In experiments on CsI (Pm-3m), the formation enthalpy is -337 kJ/mol, or -1.75 eV/atom (298 K). Within GGA-PBE, B1 cesium iodide is found to have an energy of formation of -1.67 eV per atom.
CoNi intermetallic in R-3m was studied in optB88-vdW, where its volume equals 10.8 Å³ per atom.
Within rVV10, Ge4STe3 in Pm is found to have a bulk modulus of 34 GPa.
Within GGA-PBEsol, an indium substitutional on cadmium (7-fold site) in cadmium orthotellurate in P2_1/c (16.7% In-doped) is found to have a lattice constant a of 5.556 Å, a lattice constant b of 5.664 Å, a lattice constant c of 9.873 Å, a mean distance from the doped site to its 7 nearest neighbours of 2.350 Å and a change in volume per atom of 1.747 %.